Nb2Cr2C3 (#123)
functional: r²SCAN
bulk modulus K: 231 GPa

TaMo7 (Immm)
functional: r²SCAN
bulk modulus K: 265 GPa

BaV10O15 (#64)
functional: r²SCAN+U
bulk modulus K: 175 GPa

SiAs (R3m)
functional: r²SCAN
bulk modulus K: 28 GPa

Mg2ZnS3 (#36)
functional: r²SCAN+rVV10
bulk modulus K: 67 GPa

Sc3Co2 (#12)
functional: r²SCAN
bulk modulus K: 73 GPa

Y2MoO6 (#19)
functional: r²SCAN
bulk modulus K: 136 GPa

InV2O6 (#2)
functional: r²SCAN
bulk modulus K: 140 GPa

PrVO3 (P21/c)
functional: r²SCAN+U
bulk modulus K: 183 GPa

CrMn3P4 (#6)
functional: r²SCAN
bulk modulus K: 32 GPa

TcSi (#198)
functional: r²SCAN
bulk modulus K: 242 GPa

CsCl-type IrAl
functional: r²SCAN
bulk modulus K: 252 GPa